Compound  Space group  Method  Electron effective mass m* [m_e]
CaGeSe2O8  R-3m  EV93  0.51